Computed values

monoclinic ZrO2, space group P21/c, with Si substituted on 12.5% of the cation sublattice, stress-free, one quasi-random Zr28Si4O64 cell; LDA (remark: a more distorted form of the stress-free monoclinic phase is lower); mean static permittivity (at fixed strain) 19.7; lowest principal static permittivity (at fixed strain) 16.3; middle principal static permittivity (at fixed strain) 19.9; highest principal static permittivity (at fixed strain) 22.9
scission by aqueous HF2⁻ of the Ta–N bond in a TaO(OH)2-NHTaO(OH)2 cluster modeling the oxidized surface of tantalum nitride, 3 further explicit waters, etchant at 1 mol/L, a path on which the metal first binds the new group; ωB97M-V/SMD//B3LYP-D4 (remark: this method missed its lab check; includes the metal's uptake of water; the metal may hold too few waters; forms with a further bridge, which can be much lower, were left out); Gibbs energy of the reactant complex relative to the separated reactants (25 °C) -103.0 kJ/mol; Gibbs energy of the first transition state relative to the separated reactants (Ta-F forms and H transfer, 25 °C) -71.9 kJ/mol; Gibbs energy of the intermediate relative to the separated reactants (with the bond whole and a new group other than water on the metal, 25 °C) -155.4 kJ/mol; Gibbs energy of the second transition state relative to the separated reactants (Ta-N breaks and H transfer, 25 °C) -102.0 kJ/mol; Gibbs energy of the product complex relative to the separated reactants (25 °C) -206.7 kJ/mol
amorphous ternary oxide containing indium and zinc in a mole ratio of 1 to 1, Zn atom (bonded to 4 O at 1.90 to 2.04 Å), defect-free, quenched sample 1; r2SCAN with semicore states (remark: such values missed their lab check; a learned potential made the glass); quadrupole coupling C_Q of ⁶⁷Zn -25.0 MHz
OH-terminated amorphous SiO2 (4.1 OH nm⁻²), reaction O-H* + HfCl4 → O-HfCl3* + HCl, 1.45 nm² cell, gas at 10 Pa; transition-state theory on optB88-vdW//r2SCAN+rVV10 (remark: r2SCAN+rVV10 missed its lab check on sticking probabilities; one patch of a glass that a learned potential made; the slab has a lower form); Arrhenius activation energy of the reaction from the adsorbed state (250 °C) 0.46 eV; log10 of the rate constant of the reaction from the adsorbed state in s⁻¹ (250 °C) 8.1; log10 of the reverse rate constant in s⁻¹ (250 °C) 9.3; log10 of the reaction probability per collision (250 °C) 0.0